According to PBEsol, rocksalt hafnium(III) nitride ([001], [110] shear strain component = +1.8%) (remark: without LO-TO splitting) has a highest optical phonon frequency at Γ of 512 cm^-1.

At the r2SCAN level, the cesium thallium oxide CsTlO2 [R-3m, rhombohedral] (under biaxial strain of -1.5% in the (0001) plane) shows a perpendicular strain ε⊥ along the (0001) normal of 0.918 %.

At the r2SCAN level, Co2SbAsSe2 [P21] shows a mean atomic volume of 16.9 Å^3/atom.

According to HSE06, the Mg-Pd-Ga-Al compound Mg3PdGa2Al3 [P-62m, hexagonal] has a mean atomic volume of 18.0 Å^3/atom.